Calculated properties

RbYCr₂O₆ in P4/mmm, -3.6% axial strain along [100] at fixed cross-section / RPBE / total magnetic moment per atom 0.40 μB/atom
CuFeTa₂O₇ in C2, at the lattice parameters of CuFeV₂O₇ / GGA-PBEsol / total magnetic moment per atom 0.39 μB/atom
Mg₃Sb₂P₄ in P4̄3m / r²SCAN+rVV10 / average DOS within approximately ±0.2 eV of the Fermi level 0.209 states/eV per atom
TlLaAsCl in R3m / PBE0@PBE / calculated minimum direct band gap 3.900 eV